monoclinic HfO2 (P21/c), Si on Hf's site next to Zr on Hf's site, charge +1, spin 1/2, about C1 symmetry, nucleus: Hf with 7 O at 2.05 to 2.23 Å, 2.18 Å from the atom with the most spin
functional: r2SCAN on HSE06 geometries
remark: the isotropic part lacks core polarization
isotropic ¹⁷⁷Hf hyperfine coupling a: -9.61 MHz
axial ¹⁷⁷Hf hyperfine coupling b (A∥ = a + 2b): 0.33 MHz